With HSE06, we obtain for CaCd3F8 (Pm-3m) a mixing energy relative to CaF₂ and CdF₂ in the Fm-3m structure of 0.972 meV/atom.